Calculated properties

With r²SCAN, we obtain for an O atom (bonded to 4 In at 2.08 to 2.28 Å) in a-InZnO (In:Zn = 2:1) (quenched sample no. 2, free of defects) (remark: such values missed their lab check; a learned potential made the glass) a quadrupole coupling C_Q of ¹⁷O of 3.08 MHz and a field-gradient asymmetry η of 0.82. Calculations on an O atom (bonded to 2 In and 1 Ga; 3.12 Å from the defect) at an O vacancy (charge 0; the missing O was bonded to 3 In and 1 Ga; nearest metals In at 1.8 Å, Ga at 1.9 Å, In at 2.6 Å, In at 3.4 Å and In at 3.6 Å) in a-InGaZnO (In:Ga:Zn = 2:1:1) with r²SCAN (remark: such values missed their lab check; a learned potential made the glass) yield a quadrupole coupling C_Q of ¹⁷O of 4.54 MHz and a field-gradient asymmetry η of 0.51. With r²SCAN, we obtain for an O atom (bonded to 3 In and 1 Zn; 3.32 Å from the defect) at an O vacancy (charge +2; the missing O was bonded to 3 In; nearest metals In at 2.1 Å, In at 2.4 Å, In at 2.5 Å, Ga at 3.1 Å and Zn at 3.5 Å) in a-InGaZnO (In:Ga:Zn = 5:1:3) (remark: such values missed their lab check; a learned potential made the glass; the sign means little, as η is near 1) a quadrupole coupling C_Q of ¹⁷O of -1.28 MHz and a field-gradient asymmetry η of 0.90. Calculations on an O atom (bonded to 1 In, 1 Ga and 1 Zn; 3.92 Å from the defect) at interstitial H (charge -1; as H on metal; nearest metals Zn at 1.7 Å, Zn at 1.7 Å, Zn at 2.6 Å, Zn at 2.8 Å and Zn at 3.3 Å) in glassy InGaZnO4 with HSE06 on r2SCAN geometries (remark: such values missed their lab check; a learned potential made the glass; usually not the lowest form at this charge; includes a lasting rearrangement of the glass; the sign means little, as η is near 1) yield a quadrupole coupling C_Q of ¹⁷O of 5.66 MHz. Calculations on an O atom (bonded to 3 In and 1 Ga; 2.64 Å from the defect) at an O vacancy holding one H (charge +1; as H on metal; the missing O was bonded to 2 In and 2 Ga; nearest metals Ga at 1.8 Å, Ga at 2.0 Å, In at 2.3 Å, In at 2.4 Å and Ga at 3.4 Å) in a-InGaZnO (In:Ga:Zn = 4:1:1) with r²SCAN (remark: such values missed their lab check; a learned potential made the glass) yield a quadrupole coupling C_Q of ¹⁷O of 3.30 MHz and a field-gradient asymmetry η of 0.75. With LAK on r2SCAN geometries, we obtain for an O atom (of a hydroxyl; neighbours Ga at 1.94 Å (which has 4 O), Zn at 2.06 Å (4 O), In at 2.57 Å (6 O); H at 0.970 Å; 0.97 Å from the defect) at interstitial H (charge -1; as a hydroxyl; nearest metals Ga at 2.5 Å, Zn at 2.7 Å, In at 2.8 Å, Ga at 3.4 Å and Zn at 3.6 Å) in a-InGaZnO (In:Ga:Zn = 1:1:4) (remark: such values missed their lab check; a learned potential made the glass; metals trap two of the electrons, and in HSE06 such forms are almost never as stable as charge +1; includes a lasting rearrangement of the glass) a quadrupole coupling C_Q of ¹⁷O of -6.39 MHz and a field-gradient asymmetry η of 0.26. With HSE06 on r2SCAN geometries, we obtain for an O atom (bonded to 3 In and 1 Zn; 3.20 Å from the defect) at an O vacancy (charge 0; the missing O was bonded to 1 In and 2 Ga; nearest metals Ga at 1.5 Å, Ga at 1.6 Å, In at 2.7 Å, Zn at 3.3 Å and In at 3.5 Å) in a-InGaZnO (In:Ga:Zn = 1:3:2) (remark: such values missed their lab check; a learned potential made the glass) a quadrupole coupling C_Q of ¹⁷O of -2.97 MHz. Calculations on an O atom (bonded to 1 In and 2 Ga at 1.85 to 2.08 Å) in a-InGaZnO (In:Ga:Zn = 2:2:1) (quenched sample no. 4, free of defects) with LAK on r2SCAN geometries (remark: such values missed their lab check; a learned potential made the glass) yield a quadrupole coupling C_Q of ¹⁷O of 2.44 MHz. With LAK on r2SCAN geometries, we obtain for an O atom (bonded to 3 In and 1 Ga at 1.95 to 2.37 Å) in a-InGaZnO (In:Ga:Zn = 3:2:1) (quenched sample no. 1, free of defects) (remark: such values missed their lab check; a learned potential made the glass) a quadrupole coupling C_Q of ¹⁷O of 1.99 MHz. Calculations on an O atom (of a hydroxyl; neighbours In at 2.08 Å (which has 5 O), In at 2.21 Å (6 O); H at 0.983 Å; 0.98 Å from the defect) at interstitial H (charge -1; as a hydroxyl; nearest metals In at 2.5 Å, In at 2.8 Å, In at 2.8 Å, Ga at 2.8 Å and Zn at 2.9 Å) in a-InGaZnO (In:Ga:Zn = 10:1:1) with r²SCAN (remark: such values missed their lab check; a learned potential made the glass; it may ionize in a larger cell; metals trap two of the electrons, and in HSE06 such forms are almost never as stable as charge +1; includes a lasting rearrangement of the glass; the sign means little, as η is near 1) yield a quadrupole coupling C_Q of ¹⁷O of -5.88 MHz and a field-gradient asymmetry η of 0.98. With r²SCAN, we obtain for an O atom (bonded to 2 In and 1 Ga; 3.33 Å from the defect) (the lower in coupling of 2 such) at an O vacancy holding two H (charge +2; as one H on metal and a hydroxyl; the missing O was bonded to 3 In and 1 Ga; nearest metals In at 2.1 Å, Ga at 2.1 Å, In at 2.4 Å, In at 2.6 Å and In at 3.3 Å) in amorphous In-Ga oxide (In:Ga = 2:1) (remark: such values missed their lab check; a learned potential made the glass) a quadrupole coupling C_Q of ¹⁷O of 2.94 MHz and a field-gradient asymmetry η of 0.61. Calculations on an O atom (bonded to 1 In and 3 Zn at 1.96 to 2.22 Å) in a-InZnO (In:Zn = 1:5) (quenched sample no. 1, free of defects) with r²SCAN (remark: such values missed their lab check; a learned potential made the glass) yield a quadrupole coupling C_Q of ¹⁷O of 1.35 MHz and a field-gradient asymmetry η of 0.81. With r²SCAN, we obtain for an O atom (bonded to 2 In and 1 Zn; 3.89 Å from the defect) at an O vacancy holding one H (charge +1; as H on metal; the missing O was bonded to 1 In and 3 Zn; nearest metals Zn at 1.9 Å, In at 2.1 Å, Zn at 2.3 Å, Zn at 2.8 Å and Zn at 3.2 Å) in a-InZnO (In:Zn = 1:3) (remark: such values missed their lab check; a learned potential made the glass; the sign means little, as η is near 1) a quadrupole coupling C_Q of ¹⁷O of 3.83 MHz and a field-gradient asymmetry η of 0.94. With r²SCAN, we obtain for an O atom (bonded to 3 Ga; 3.46 Å from the defect) at interstitial H (charge -1; as a hydroxyl; nearest metals Ga at 2.4 Å, Ga at 2.6 Å, Ga at 2.7 Å, Ga at 2.8 Å and Ga at 2.9 Å) in amorphous Ga2O3 (remark: such values missed their lab check; a learned potential made the glass; metals trap two of the electrons, and in HSE06 such forms are almost never as stable as charge +1; includes a lasting rearrangement of the glass) a quadrupole coupling C_Q of ¹⁷O of 6.23 MHz and a field-gradient asymmetry η of 0.25. Calculations on an O atom (bonded to 3 In; 2.90 Å from the defect) at interstitial H (charge -1; as H on metal; nearest metals In at 1.8 Å, In at 2.0 Å, In at 2.5 Å, In at 3.3 Å and In at 3.7 Å) in amorphous In2O3 with r²SCAN (remark: such values missed their lab check; a learned potential made the glass; usually not the lowest form at this charge) yield a quadrupole coupling C_Q of ¹⁷O of 3.61 MHz and a field-gradient asymmetry η of 0.48. With LAK on r2SCAN geometries, we obtain for an O atom (bonded to 2 Ga and 1 Zn; 2.53 Å from the defect) at interstitial H (charge +1; as a hydroxyl; nearest metals Ga at 2.4 Å, Zn at 2.5 Å, Zn at 2.5 Å, Ga at 2.7 Å and Ga at 2.8 Å) in a-GaZnO (Ga:Zn = 2:1) (remark: such values missed their lab check; a learned potential made the glass) a quadrupole coupling C_Q of ¹⁷O of 5.44 MHz. With r²SCAN, we obtain for an O atom (bonded to 2 In and 2 Zn; 3.46 Å from the defect) at interstitial H (charge +1; as a hydroxyl; nearest metals Zn at 2.5 Å, Zn at 2.5 Å, In at 2.8 Å, In at 2.9 Å and In at 3.1 Å) in a-InZnO (In:Zn = 1:1) (remark: such values missed their lab check; a learned potential made the glass) a quadrupole coupling C_Q of ¹⁷O of 2.32 MHz and a field-gradient asymmetry η of 0.79. Calculations on an O atom (bonded to 2 In and 1 Zn at 2.01 to 2.12 Å) in a-InGaZnO (In:Ga:Zn = 3:1:2) (quenched sample no. 5, free of defects) with HSE06 on r2SCAN geometries (remark: such values missed their lab check; a learned potential made the glass) yield a quadrupole coupling C_Q of ¹⁷O of 5.79 MHz. Calculations on an O atom (bonded to 2 Ga and 1 Zn at 1.80 to 1.98 Å) in a-InGaZnO (In:Ga:Zn = 4:2:3) (quenched sample no. 3, free of defects) with r²SCAN (remark: such values missed their lab check; a learned potential made the glass) yield a quadrupole coupling C_Q of ¹⁷O of 5.41 MHz and a field-gradient asymmetry η of 0.68. Calculations on an O atom (bonded to 4 Zn; 3.52 Å from the defect) at interstitial H (charge -1; as a hydroxyl; nearest metals Zn at 2.4 Å, Zn at 2.5 Å, Ga at 2.8 Å, Ga at 2.9 Å and Zn at 2.9 Å) in amorphous In-Ga-Zn oxide (In:Ga:Zn = 1:3:6) with LAK on r2SCAN geometries (remark: such values missed their lab check; a learned potential made the glass; it may ionize in a larger cell; metals trap two of the electrons, and in HSE06 such forms are almost never as stable as charge +1) yield a quadrupole coupling C_Q of ¹⁷O of 2.10 MHz. With LAK on r2SCAN geometries, we obtain for an O atom (bonded to 4 In; 2.98 Å from the defect) at an O vacancy holding one H (charge +1; as H on metal; the missing O was bonded to 1 In and 2 Ga; nearest metals Ga at 2.1 Å, In at 2.3 Å, Ga at 2.7 Å, Ga at 3.3 Å and In at 3.5 Å) in amorphous In-Ga oxide (In:Ga = 3:1) (remark: such values missed their lab check; a learned potential made the glass) a quadrupole coupling C_Q of ¹⁷O of 3.49 MHz. With LAK on r2SCAN geometries, we obtain for an O atom (bonded to 3 In and 1 Zn; to 2 In and 2 Zn without the defect; 2.79 Å from the defect) at an O vacancy holding one H (charge -1; as H on metal; the missing O was bonded to 1 In, 2 Ga and 1 Zn; nearest metals Ga at 1.3 Å, In at 1.7 Å, Zn at 2.7 Å, Ga at 3.1 Å and Zn at 3.3 Å) in a-InGaZnO (In:Ga:Zn = 2:1:3) (remark: such values missed their lab check; a learned potential made the glass; metals trap two of the electrons, and in HSE06 such forms are almost never as stable as charge +1) a quadrupole coupling C_Q of ¹⁷O of 2.38 MHz. With LAK on r2SCAN geometries, we obtain for an O atom (bonded to 2 In and 1 Ga at 1.85 to 2.22 Å) in a-InGaO (In:Ga = 1:2) (quenched sample no. 2, free of defects) (remark: such values missed their lab check; a learned potential made the glass) a quadrupole coupling C_Q of ¹⁷O of 5.43 MHz. Calculations on an O atom (bonded to 2 In and 2 Zn; to 3 In and 1 Zn without the defect; 2.85 Å from the defect) at interstitial H (charge -1; as a hydroxyl; nearest metals In at 2.5 Å, In at 2.6 Å, Zn at 2.6 Å, Zn at 2.7 Å and In at 2.9 Å) in a-InGaZnO (In:Ga:Zn = 5:1:6) with LAK on r2SCAN geometries (remark: such values missed their lab check; a learned potential made the glass; it may ionize in a larger cell; metals trap two of the electrons, and in HSE06 such forms are almost never as stable as charge +1; includes a lasting rearrangement of the glass) yield a quadrupole coupling C_Q of ¹⁷O of -2.85 MHz.